DFT results

amorphous Si3N4 with 4.3 NH2 and 4.3 NH per nm², reaction N-H* + Mo(MeCp)(CO)2(NO) → N-Mo(CO)2(NO)* + MeCpH (Mo(MeCp)(CO)2(NO) = dicarbonyl(methylcyclopentadienyl)(nitrosyl)molybdenum) at a full inhibitor layer of acetylacetone (enol) (bound by Hacac + NH2* → C5H7O2* + NH3; 3.4 per nm²), 1.16 nm² cell, gas at 10 Pa by transition-state theory on r2SCAN+rVV10 (remark: not checked against measurements; from a constrained structure, not a true saddle; its edge-sharing tetrahedra may be unusually reactive; one patch of a glass that a learned potential made; the slab has a lower form; with estimated vibrations) -> base-10 logarithm of the Arrhenius A factor for reaction from the adsorbed precursor state in s⁻¹ at 250 °C 11.7, lg(k/s⁻¹) for the reaction starting from the adsorbed state, 250 °C -42.9
dried amorphous SiO2, with strained, exposed Si and 1.4 free OH per nm², reaction O-H* + SiHCl3 → O-SiHCl2* + HCl, 1.45 nm² cell, gas at 10 Pa by transition-state theory on r2SCAN+rVV10 (remark: this method missed its lab check on sticking probabilities; a higher saddle may lie on the way; one patch of a glass that a learned potential made; the slab has a lower form; with estimated vibrations) -> base-10 logarithm of the Arrhenius A factor for reaction from the adsorbed precursor state in s⁻¹ at 250 °C 11.5, lg(k/s⁻¹) for the reaction starting from the adsorbed state, 250 °C 3.0
clean Ru(0001), reaction MoCl5 → MoCl4* + Cl* at a full inhibitor layer of butylphosphonic acid (bound by BuPO3H2 → PC4H10O3* + ½ H2; 5.7 per nm²), less one molecule per cell,, surface cell area 1.57 nm², p = 10 Pa by transition-state theory on r2SCAN+rVV10 (remark: not checked against measurements; each molecule is taken to wait as the bound ion; from a constrained structure, not a true saddle; includes a rearrangement of the surface; other bonds change too; the adsorbed precursor is ionized, so this holds only at about one per cell; the inhibitors move aside, over an unknown barrier; the reference layer relaxed to a lower form; the top may be a constrained point on the way into the layer; with estimated vibrations) -> base-10 logarithm of the Arrhenius A factor for reaction from the adsorbed precursor state in s⁻¹ at 400 °C 12.4, lg(k/s⁻¹) for the reaction starting from the adsorbed state, 400 °C -2.0
bare TiN(100), reaction [C4H7O]* + RuCp2 → C5H5* + [C4H7O]Ru(C5H5)* (RuCp2 = bis(cyclopentadienyl)ruthenium) at a full inhibitor layer of butanal (bound by butanal → C4H7O* + ½ H2; 5.6 per nm²), 1.78 nm² cell, gas at 10 Pa by transition-state theory on r2SCAN+rVV10 (remark: not checked against measurements; from a constrained structure, not a true saddle; with estimated vibrations) -> base-10 logarithm of the Arrhenius A factor for reaction from the adsorbed precursor state in s⁻¹ at 250 °C 12.8, lg(k/s⁻¹) for the reaction starting from the adsorbed state, 250 °C -42.0